At the r²SCAN+rVV10 level, pseudomorphic Rh/Ni(110) shows a biaxial misfit strain (positive if stretched) (against its own fcc (110)) of -8.5 %. According to r²SCAN+rVV10, pseudomorphic Cu on Ag(100) has a biaxial misfit strain (positive if stretched) (against its own fcc (100)) of 14.5 % and a biaxial misfit strain (positive if stretched) (against bcc (100) at the same volume per atom) of 2.0 %.